Calculated properties

Compound & Space group & Method & Surface energy γ [J/m^2] \\
\hline
(100) TaNb$_{4}$Mn$_{4}$P$_{4}$ surface & I4/m & DFT (r2SCAN) & 2.1 \\
(11$\bar{2}$0) GaSnSb surface & P6$_{3}$mc & r²SCAN+rVV10 & 0.6 \\